Calculated properties

With DFT-PBEsol, we obtain for Ag4AlSc5 (space group P4/mmm) a B_0 of 90 GPa.

With DFT (LDA), we obtain for the (1 0 1) As5Cu4U2 surface (space group I4/mmm) (11.7 Å thick film) a net magnetization of 0.3 μB/atom.

Calculations on a neutral potassium vacancy (V_K) in C6CuFeK2N6 (space group P-1) (32-atom host supercell) with DFT (LDA) yield a total magnetic moment per cell of 1 μ_B and a largest on-site spin moment of 0.429 μ_B.

With vdW-DF, we obtain for a neutral hafnium vacancy (Vac_Hf) (site 4 of 4) in C6Hf4TaV (space group P1) (36-atom simulation cell, with respect to the elemental phases) (remark: doubtful: it includes the strain energy of another functional's geometry) a defect formation energy of 6.8 eV.